According to DFT (PBEsol), N_{O} (next to 2 W) in WRuO5 (Amm2) (10% N-doped, at a (100) biaxial strain of +0.75% (ordered structure's axes)) has a mean density of states in a window of roughly ±0.4 eV centred on EF of 0.289 states/eV per atom.